Computed values

## SnSi2Ge3 (space group Cm), (001) biaxial strain, ε = -1%
PBEsol results
mean atomic volume: 23 Å^3/atom

## orthorhombic perovskite YLaO3, (001) biaxial strain, ε = +2.4%
PBEsol results
mean atomic volume: 15 Å^3/atom